Simulation summary

Crystal & Symmetry & System & Theory & Remark & Result \\
\hline
Ca2BeGeSiO7 & P21 & (10-1) surface & band alignment in G0W0 (on r2SCAN's bands) & about 0.7 eV more on a face of like energy & E$_{vac}$ − E$_{VBM}$ (G0W0, lowest-energy surface) 8.77 eV; one-shot GW electron affinity at the most stable facet 1.30 eV \\
RbK2NaMg6Sn2O12 & C2/m, No. 12 & (110) surface plane & band alignment in G0W0 (on r2SCAN's bands) & a learned potential puts a cut that couldn't be used 0.76 J/m² lower & E$_{vac}$ − E$_{VBM}$ (G0W0, lowest-energy surface) 6.37 eV; electron affinity from one-shot GW 0.45 eV \\